{"formula": "a-SiO2 terminated by OH at an areal density of 4.1 nm⁻²", "case": "band of the symmetric C-H stretch of CH3 bonded to C (mixed with the antisymmetric C-H stretch of CH2 bonded to C and N; the higher in wavenumber of 2 such; one mode per cell) at the reacting site before the step (O)2Hf(NEtMe)2* + H2O → (O)2Hf(NEtMe)(OH)* + HNEtMe (earlier: Hf(NEtMe)4 binds at O-H and loses NEtMe as HNEtMe, then the grafted group loses NEtMe as HNEtMe to another O-H), 1.5 nm² cell", "xc": "r²SCAN+rVV10", "remark": "one small patch, and a learned potential made the glass", "mean length of the stretching bonds [Å]": 1.093, "Cartesian force constant between the bond's two atoms (along the bond) [eV/Å²]": 29.9, "share of the named motion in the band [%]": 63}